Computed values

We ran SG4 on Nb4BC in Fdd2 (remark: doubtful: it includes the strain energy of another functional's geometry) and found that its excess enthalpy over a mechanical mixture of Pnnm Nb2C and Pnnm Nb2B is -6.136 meV per atom.